Simulation summary

* aqueous [YF(OH)(H2O)6]⁺, dodecahedral, singlet: ωB97M-V/SMD//B3LYP-D4 with no outer waters Y–F Wiberg bond index 0.57, bond order between yttrium and coordinated OH⁻ from Wiberg analysis 0.66, minimum yttrium–water Wiberg bond index 0.23, largest Y–water Wiberg bond order 0.27